Q: What does EAM (force field) give for monoclinic Pd-Co-Pt-Ni compound PdCo2Pt5Ni2 (space group P2/m) (uniaxial strain ∥ [100]: -1%)?
A: The ΔE vs. the undeformed cell is 0.721 meV atom⁻¹ and the stress along the uniaxial loading direction (positive for tension) is -1.740 GPa.

Task: estimate the r2SCAN result for Mo15Sn2Se19 (space group R-3c) (-3% biaxial strain in the (0001) plane, other dimensions held).
Answer: ΔE vs. the undeformed cell 14.07 meV atom⁻¹ and average in-plane stress (σxx + σyy)/2 (tensile > 0) -3.691 GPa

Q: What does PET-MAD-S 1.6 (machine-learned potential) give for rhombohedral palladium lead iodide PdPbI6 (space group R-3m) ((0001) biaxial strain, ε∥ = +1.5%, ε⊥ = 0)?
A: The ΔE vs. the undeformed cell is 1.326 meV atom⁻¹ and the average in-plane stress (σxx + σyy)/2 (tensile > 0) is 0.307 GPa.

Q: What does PBEsol give for rhombohedral Th-Bi compound ThBi (space group R-3m) (uniaxial strain ∥ [0001]: -1%) (remark: doubtful)?
A: The ΔE vs. the undeformed cell is 0.544 meV atom⁻¹.

Q: What does LDA give for TiS3 (space group P21/m) (+5.4% shear strain between [100] and [010])?
A: The ΔE vs. the undeformed cell is 4.696 meV atom⁻¹ and the shearing stress is 1.684 GPa.

Q: What does PBEsol give for monoclinic V-W-Mo compound V2W2Mo3 (space group C2/m) ((001) biaxial strain, ε = -1.5%)?
A: The ΔE vs. the undeformed cell is 10.29 meV atom⁻¹ and the average in-plane stress (σxx + σyy)/2 (tensile > 0) is -7.483 GPa.

Task: estimate the AM05 result for cubic lanthanum aluminum fluoride LaAlF6 (space group Fm-3m) (uniaxial strain ∥ [110]: -2%).
Answer: ΔE vs. the undeformed cell 0.992 meV atom⁻¹ and stress along the uniaxial loading direction (positive for tension) -0.872 GPa

Q: What does SevenNet-l3i5 (machine-learned potential) give for trigonal Ce2O2S (space group P-3m1) ((0001) biaxial strain, ε∥ = +3%, ε⊥ = 0)?
A: The ΔE vs. the undeformed cell is 19.76 meV atom⁻¹ and the average in-plane stress (σxx + σyy)/2 (tensile > 0) is 5.323 GPa.

Task: estimate the PET-OMAD-S (machine-learned potential) result for monoclinic Pd-Au-In compound Pd4AuIn (space group C2/m) ((001) biaxial strain, ε = +1.6%).
Answer: ΔE vs. the undeformed cell 4.450 meV atom⁻¹ and average in-plane stress (σxx + σyy)/2 (tensile > 0) 2.783 GPa

Task: estimate the MACE-MPA-0 (machine-learned potential) result for trigonal tungsten hemicarbide (space group P-31m) ((11-20) biaxial strain, ε = -2%).
Answer: ΔE vs. the undeformed cell 17.91 meV atom⁻¹ and average in-plane stress (σxx + σyy)/2 (tensile > 0) -11.55 GPa

Q: What does PBEsol give for ilmenite cadmium metastannate (space group R-3) (uniaxial strain ∥ [11-20]: -1%)?
A: The ΔE vs. the undeformed cell is 0.668 meV atom⁻¹ and the stress along the uniaxial loading direction (positive for tension) is -1.632 GPa.

Q: What does BEEF-vdW give for orthorhombic Ge3SeTe2 (space group Pmmn) (uniaxial strain ∥ [100]: +2.4%, transverse dimensions constant)?
A: The ΔE vs. the undeformed cell is 3.581 meV atom⁻¹ and the stress along the uniaxial loading direction (positive for tension) is 1.736 GPa.